DFT results

r2SCAN (VASP) run on cubic SiC in F-43m, V substituting for Si at an intrinsic stacking fault (ISF) on (111), defect charge of +1 (remark: not checked against measurements; uncertain by about 0.01 eV from the potential step across the fault) finished: segregation energy (on the site nearest the fault plane, negative if bound, from the side of the polar fault on which the guest's energy is lower) = 0.131 eV, segregation energy (on the lowest site near the fault, negative if bound, from the side of the polar fault on which the guest's energy is lower) = 0.031 eV
rev-vdW-DF2 run on an adlayer of dmbd on Al-terminated RuAl(100), 1.61 nm² cell, dmbd: 2,3-dimethylbutadiene (remark: a forced packing, past saturation; lies above a mixture of thinner and denser layers in rev-vdW-DF2) finished: work function (3.1 per nm²) = 3.90 eV, mean Bader charge per adsorbate (3.1 per nm²) = -1.39 e
r2SCAN on r2SCAN+rVV10 geometries run on adsorbate-free β-Si₃N₄(0001), surface N atom (bonded to 3 Si; level with the surface's top heavy atom; one of 3 alike) (remark: the surface is metastable, as it has a lower form) finished: Bader charge of N (ground state) = -2.28 e, Bader charge of N (with the core hole, counting its charge) = -1.74 e
DD-PBE0 run on N-doped amorphous In-Ga-O (one N_O, In:Ga = 1:1), on a threefold O site with Ga (1.84, 1.86 Å) and In (2.08 Å) neighbors in the defect-free host, Fermi energy at the conduction band edge, with respect to ½N₂ and ½O₂ (remark: a learned potential made the glass; not checked against measurements, and a related check on crystals missed; a single hole may be bound too weakly; one site in one model) finished: formation energy (charge 0) = 4.62 eV
r2SCAN meta-GGA run on diamond cubic Si in Fd-3m, interstitial Mg (Mgᵢ), +2 charge state, T_d symmetry finished: mean distance from Mg to 4 Si neighbours (for the defect's Mg, 64-site cell, one k-point) = 2.499 Å, net spin moment = 0 μB
DLPNO-CCSD(T)/CBS//B3LYP-D4 plus ωB97M-V/SMD solvation run on Si(OH)₂(NH₂)(OSiH₃) + H₂O → Si(OH)₃(NH₂) + SiH₃(OH) (in water), 1 mol dm⁻³ in pure water, undissociated forms, no explicit solvent (remark: checked against only a few measurements) finished: Gibbs energy of reaction at 25 °C = 7.3 kJ/mol
r2SCAN meta-GGA run on amorphous gallium zinc oxide with an atomic Ga:Zn ratio of 1:1, metal with a share of the trapped electrons at an O vacancy (charge 0) (remark: such values missed their lab check; a learned potential made the glass) finished: size of the quadrupole coupling C_Q of ⁶⁷Zn (mean over 5 sites where that is Zn) = 18.4 MHz, size of the quadrupole coupling C_Q of ⁶⁷Zn (lowest of 5 sites where that is Zn) = 15.4 MHz, size of the quadrupole coupling C_Q of ⁶⁷Zn (highest of 5 sites where that is Zn) = 19.9 MHz, scatter (1σ) of the size of the quadrupole coupling C_Q of ⁶⁷Zn (over 5 sites where that is Zn) = 1.8 MHz, size of the quadrupole coupling C_Q of ⁷¹Ga (mean over 10 sites where that is Ga) = 21.7 MHz, size of the quadrupole coupling C_Q of ⁷¹Ga (lowest of 10 sites where that is Ga) = 11.6 MHz
r2SCAN+rVV10 run on a-SiO₂ slab with a surface OH concentration of 4.1 per nm², reaction O-H* + SiH3Me → O-SiH2Me* + H2 (first ligand exchange), simulation cell of area 1.45 nm² (remark: one patch of a glass that a learned potential made) finished: H-H distance at the transition state (a bond that the reaction forms) = 1.03 Å, Si-O distance at the transition state (a bond that the reaction forms) = 1.84 Å, H-O distance at the transition state (a bond that the reaction forms) = 1.44 Å, O-H distance at the transition state (a bond that the reaction breaks, shorter of two) = 1.06 Å, O-H distance at the transition state (a bond that the reaction breaks, longer of two) = 1.18 Å, Si-H distance at the transition state (a bond that the reaction breaks) = 1.72 Å
r2SCAN ΔSCF on r2SCAN+rVV10 geometries run on bare amorphous InGaZnO4, surface O atom (bonded to Ga and In, and to Cl of the adsorbate; 0.1 Å above the adsorbate-free surface's top heavy atom) beside reacted ClF3 (split into ClF2 (on In and O) and F (on Zn)), coverage 0.86 per nm² (remark: its lab check passed, but had no case like this; one small patch, and a learned potential made the glass; other products may be lower; less sure, as electrons probably drifted into a level that the hole pulls down) finished: core-level O 1s binding energy (from the vacuum level of the adsorbate-free surface, calibrated to one measured line) = 539.84 eV, core-level O 1s binding-energy shift (relative to the substrate's own line) = 3.80 eV, final-state (screening) part of the O 1s shift (relative to the substrate's own line) = 0.58 eV
ωB97M-V//ωB97X-D3(BJ) run on removal of one neutral iodine atom from gaseous CHBrI₂⁻ to leave CHBrI⁻ (remark: not checked against measurements) finished: dissociation energy at 0 K = 1.48 eV
rev-vdW-DF2 run on iPr-dad adsorbed on Co/Si-terminated CoSi(100), iPr-dad: 1,4-diisopropyl-1,4-diazabutadiene (remark: this method missed its lab check) finished: adsorption energy (negative if bound) = -2.80 eV, formation energy (against CH4(g), NH3(g) and H2(g)) = 5.50 eV
B2GP-PLYP-D3(BJ)//ωB97X-D3(BJ) run on gas-phase dissociative ionization e⁻ + Si(NMe2)2(OH) → Si(NMe2)(OH)⁺ + NMe2 + 2 e⁻ (remark: not checked against measurements) finished: thermochemical threshold energy at 0 K = 10.03 eV
r2SCAN meta-GGA run on amorphous In-Ga-Zn oxide (In:Ga:Zn = 1:2:1), O atom (bonded to 2 In and 1 Zn; to 1 In, 1 Ga and 1 Zn without the defect; 2.91 Å from the defect) at an O vacancy holding one H (charge -1; as H on metal; the missing O was bonded to 1 In, 2 Ga and 1 Zn; nearest metals Zn at 1.8 Å, In at 2.2 Å, Ga at 2.4 Å, Ga at 3.1 Å and Zn at 3.4 Å) (remark: not checked against measurements; a learned potential made the glass; it may ionize in a larger cell; metals trap two of the electrons, and in HSE06 such forms are almost never as stable as charge +1; without the cell's charged background, about 0.2 eV higher per unit of positive charge; with the core hole its sign may differ) finished: initial-state O 1s binding-energy shift (relative to its element's mean in the defect-free film) = -0.85 eV, initial-state O 1s binding-energy shift (relative to the same atom without the defect) = -0.29 eV
r2SCAN+rVV10 run on a rearranged form of hydroxylated hexagonal La2O3(0001), with OH, after replacing 5.0 OH per nm² by Br, 1.20 nm² cell (remark: a rebuilt layer, which a real surface needn't reach) finished: shift of the vacuum level from the unmodified surface (against the potential deep in the slab) = 2.71 eV
G₀W₀@r2SCAN + r2SCAN relaxation energies run on zinc-blende GaAs, substitutional Br on the As site (remark: not converged with the cell's size; spin-orbit coupling matters here, and is left out; a charge may not be stable; not checked against measurements) finished: transition level above valence band (+2/+1) = 1.37 eV, transition level above valence band (+1/0) = 1.33 eV
r2SCAN on r2SCAN+rVV10 geometries run on pristine (-111) facet of m-ZrO₂, surface O atom (bonded to 2 Zr, and to Hf of the adsorbate; 0.1 Å below the adsorbate-free surface's top heavy atom; one of 2 alike) beside the adsorbed product of the step HfCl3* → HfCl2* + Cl* (earlier: HfCl4 dissociates at its bond to Cl), adsorption density 0.75 nm⁻² (remark: the product may have lower forms) finished: Bader charge of O (ground state) = -1.31 e, Bader charge of O (with the core hole, counting its charge) = -0.81 e